Within r2SCAN, ScIn7 in Fm-3m is found to have an absorption of a small sphere in water (400 to 700 nm) of 7.4 μm²/μm³ and an absorption of a small sphere in water (700 to 1350 nm) of 1.7 μm²/μm³.
Within r2SCAN, Ca4GaSn3 in Pmm2, orthorhombic is found to have an absorption of a small sphere in water (400 to 700 nm) of 13 μm²/μm³ and an absorption of a small sphere in water (700 to 1350 nm) of 5.6 μm²/μm³.
Within r2SCAN, Cu2Au3Al2 in Immm, orthorhombic is found to have an absorption of a small sphere in water (400 to 700 nm) of 16 μm²/μm³ and an absorption of a small sphere in water (700 to 1350 nm) of 4.5 μm²/μm³.
Within r2SCAN, Y2RuIrGe2 in Pmc21, orthorhombic is found to have an absorption of a small sphere in water (400 to 700 nm) of 13 μm²/μm³ and an absorption of a small sphere in water (700 to 1350 nm) of 5.4 μm²/μm³.
La2Pd6Sb3 in P-62m, hexagonal was studied in r2SCAN, where its absorption of a small sphere in water (400 to 700 nm) equals 20 μm²/μm³ and its absorption of a small sphere in water (700 to 1350 nm) equals 5.6 μm²/μm³.
Ta5NbRu6 in Immm, orthorhombic was studied in r2SCAN, where its absorption of a small sphere in water (400 to 700 nm) equals 7.8 μm²/μm³ and its absorption of a small sphere in water (700 to 1350 nm) equals 3.4 μm²/μm³.
Within r2SCAN, LaRh5SnP2 in P4/mmm, tetragonal is found to have an absorption of a small sphere in water (400 to 700 nm) of 16 μm²/μm³ and an absorption of a small sphere in water (700 to 1350 nm) of 5.7 μm²/μm³.
Within r2SCAN, Y4Ni2Zn5 in P2/m, monoclinic is found to have an absorption of a small sphere in water (400 to 700 nm) of 23 μm²/μm³ and an absorption of a small sphere in water (700 to 1350 nm) of 5.0 μm²/μm³.